(2×1) Si(100) with one fluorine atom chemisorbed on each atom of the surface dimers, etch step (*Si)2(*SiF)SiF + HF(g) → (*Si)(*SiF)SiF2 + *SiH (HF breaking the Si-Si back bond; doped with As; As in place of a subsurface Si, two bonds from the site), 1.18 nm² surface cell / transition-state theory on RPBE//r2SCAN+rVV10 (remark: r2SCAN+rVV10 missed its lab check on barriers; a state is metallic, and so sensitive to the k-mesh; for very heavy doping, and the dopant's effect is uncertain by about 0.1 eV) / log base 10 of the number of barrier crossings per second per open site from the gas at 25 °C and 1 Torr: -22.2 / log base 10 of the number of barrier crossings per second per open site from the gas at 250 °C and 1 Torr: -11.3 / log base 10 of the number of barrier crossings per second per open site from the gas at 600 °C and 1 Torr: -5.4
uncovered (110) face of molybdenum, C atom (in C2H6Ga; bonded to 3 H and Ga, and to Mo of the surface) of the adsorbed product of the step GaMe3 → GaMe2* + Me*, areal coverage of 0.89 per square nanometer / PBEsol ΔSCF on r2SCAN+rVV10 geometries (remark: not checked against measurements; the product may have lower forms) / ΔBE(C 1s) vs. C bonded to 3 H and Ga in GaMe3(g) (adsorbate-free surface work function added): -1.41 eV